First-principles data

GaInSeTe, 2D sheet, bilayer, parallel stacking, Se over Te by r²SCAN+D3(BJ) (remark: doubtful) → ionisation energy 4.9 eV
InSbTe3, sheet, two layers, turned 180°, Te over a deeper Te by r2SCAN meta-GGA (remark: doubtful: the k-points may have missed a band edge, or a crossing of bands) → ionisation energy 4.6 eV
BiInSeTe2, sheet by SCAN (remark: doubtful) → ionisation energy 5.7 eV
BiSbSe₃, 2D sheet, double layer, interlayer rotation 180°, Se–Se eclipsed across the interface by r2SCAN meta-GGA (remark: doubtful) → ionisation energy 5.7 eV